First-principles data

compound & space group & case & functional & remark & result \\
\hline
AsSe & Pmma, No. 51 & - & r2SCAN+rVV10 & - & monolayer work function 4.59 eV; geometric thickness of one layer (without vdW radii) 3.50 Å; bulk layer spacing d 6.25 Å; shortest interatomic distance between layers 3.85 Å \\
HoPt2 & Fd-3m & (111) surface, ending in half a plane of Ho over Pt and, on the other side, ending in half a plane of Ho over 3 Pt & r2SCAN & - & mean specific surface energy 1.66 J m-2; mean direction-averaged surface stress (tensile positive) 0.3 N/m \\
La2O4(11-1) surface & C2/m, No. 12 & terminated by O over O and La, from the bulk band edges & HSE06 & - & ionization potential (IP) 6.13 eV \\
NbO6SbTi(001) surface & P-1, No. 2 & terminated by a half layer of Sb over 2 O, from the bulk band edges & r2SCAN & - & conduction band minimum below the vacuum level 3.42 eV \\
Ga3Ir(100) surface & P42/mnm, No. 136 & terminated by 2 Ga over Ir, from the bulk band edges & HSE06 & - & ionization potential (IP) 4.22 eV \\
CMn3Zn(110) surface & Pm-3m, No. 221 & terminated by a half layer of Mn over MnZnC & r2SCAN & - & surface energy σ 2.03 J m-2 \\
4H-CSi & - & defect pair of Al substituting for Si and vanadium substituting for Si & HSE06 & shallow levels aren't counted & highest thermodynamically stable charge state 0 e; lower limit of the stable charge-state range -2 e \\
HKO8P2Zr & P2/c, No. 13 & Cl substituting for O (Cl(O)), Wyckoff position 4g (0.25, 0.29, 0.21) & r2SCAN with HSE06 band edges & - & zero-phonon transition energy for hole capture by the q = -1 defect 3.90 eV; Franck–Condon shift for hole capture at charge -1 1.79 eV; average vibrational quantum for hole capture by a center of charge -1 75 meV; classical nonradiative hole-trapping barrier (defect charge -1 before capture) 0.62 eV; emission maximum assuming radiative hole capture by a center of charge -1 2.11 eV; full width at half maximum of the emission band at 300 K for hole capture at charge -1 0.91 eV \\
MgNbPd6(001) surface & P4/mmm, No. 123 & terminated by MgPd over 2 Pd & r2SCAN & - & electron work function 4.22 eV \\
Ba2CaIn2P4 & C2/m & (100) surface, ending in P over In, from the bulk band edges & HSE06 & - & ionization potential (IP) 5.02 eV \\
GeO5Sn3(001) surface & P21, No. 4 & terminated by a half layer of Sn over Sn & r2SCAN & - & direction-averaged surface stress (tensile positive) 0.2 N/m \\
CoSiTi(100) surface & Pnma, No. 62 & terminated by Co over Si & r2SCAN & - & electron work function 4.87 eV \\
Ca3Ge2P4 & P21/c & (100) surface, ending in Ca (out of CaGe) over half a plane of P, Ge, 2 Ca, Ge (out of CaGe) and P & r2SCAN & - & surface energy σ 1.04 J m-2 \\
CuScHfSe4 & Imma & Zr on Sc's site, in the growth that favours it most & r2SCAN with HSE06 band edges & further charges may be stable & ΔH_f (E_F = E_VBM + E_g/2) 0.00 eV \\
Na3O6Rb2Re & C2/m, No. 12 & antisite Na on the Rb sublattice (Na(Rb)) & r2SCAN with HSE06 band edges & - & ε(1+/0) − E_v 1.23 eV; donor ionization energy (1+/0) 2.31 eV \\
At3Sc & C2/m, No. 12 & - & r2SCAN+rVV10 & - & theoretical density 6.79 g/cm^3; formation enthalpy with spin-orbit coupling -1.011 eV atom⁻¹ \\
Bi2Br9Cs3(10-11) surface & P-3m1, No. 164 & terminated by a half layer of Br over CsBr, from the bulk band edges & r2SCAN+rVV10 & - & conduction band minimum below the vacuum level 3.57 eV \\
Cu1−xAgx (x = 0.508) & Fm-3m, No. 225 & chemically disordered alloy & r2SCAN & - & ΔH_f 0.12 eV atom⁻¹ \\
alpha-V2O5 & Pmmn & interstitial V & HSE06 & further charges may be stable & zero-phonon transition energy for hole capture by the q = +2 defect 1.88 eV; Franck–Condon shift for hole capture at charge +2 0.84 eV; average vibrational quantum for hole capture by a center of charge +2 92 meV; lower bound on the HR factor for hole capture at charge +2 9.1; classical nonradiative hole-trapping barrier (defect charge +2 before capture) 0.32 eV; emission maximum assuming radiative hole capture by a center of charge +2 1.04 eV \\
BeCdGe2P4 & I-4, No. 82 & Cd vacancy defect (Vac(Cd)) & r2SCAN with HSE06 band edges & further charges may be stable & zero-phonon energy for electron capture at a centre of charge +1 1.19 eV; reorganisation energy λ for electron capture by a centre of charge +1 0.23 eV; average phonon energy ⟨ħω⟩ for electron trapping at a defect of charge +1 28 meV; Huang–Rhys factor (lower bound) for electron capture in the +1 charge state 8.0; classical barrier for electron capture by multiphonon emission at a center of charge +1 1.04 eV; PL peak position for radiative electron capture by the +1 charge state 0.97 eV \\
FeP4Si4 & P1, No. 1 & As substituting for P (As(P)), 1a site (0.63, 0.4, 0.12), most favorable growth conditions for the defect & r2SCAN with HSE06 band edges & - & ΔH_f (E_F = E_VBM + E_g/2) 0.25 eV \\
BaSrZn(101) surface & I4mm, No. 107 & terminated by a half layer of Sr over Zn and, on the other side, terminated by a half layer of Sr over Ba & r2SCAN & - & mean specific surface energy 0.57 J m-2; mean direction-averaged surface stress (tensile positive) 0.1 N/m \\
scheelite-type CaO4Se & - & N substituting for O (N(O)) & r2SCAN with HSE06 band edges & further charges may be stable & acceptor ionization energy (0/1−) 2.88 eV; E_c − ε(0/1−) 2.89 eV \\
Zr6N & P-31m & (10-11) surface, ending in Zr over Zr, Zr and N & r2SCAN & - & surface energy σ 2.08 J m-2 \\